{"formula": "amorphous HfO2 with 6.7 OH per nm²", "case": "(cyclopentadienyl)trimethoxohafnium adsorbed on a full inhibitor layer of (dimethylamino)trimethylsilane (bound by SiMe3(NMe2) + H* → SiC3H9* + C2H7N; 2.5 per nm²), 1.19 nm² cell, gas at 10 Pa", "xc": "transition-state theory on optB88-vdW//r2SCAN+rVV10", "remark": "not checked against measurements; one patch of a glass that a learned potential made; with estimated vibrations", "log10 of the equilibrium fractional coverage by the intact molecule, ignoring reactions (250 °C)": -4.2}